DFT results

r²SCAN predicts that an In atom (bonded to 4 O; to 5 O without the defect; 2.86 Å from the defect) at an O vacancy (charge +2; the missing O was bonded to 2 In and 1 Zn; nearest metals Zn at 2.4 Å, Zn at 2.8 Å, In at 2.9 Å, Ga at 3.9 Å and Zn at 4.0 Å) in low-density amorphous InGaZnO4 (4.75 g/cm³) (remark: such values missed their lab check, which had only other elements; a learned potential made the glass; includes a lasting rearrangement of the glass; the sign means little, as η is near 1) has a quadrupole coupling C_Q of ¹¹⁵In of 249 MHz and a field-gradient asymmetry η of 0.95.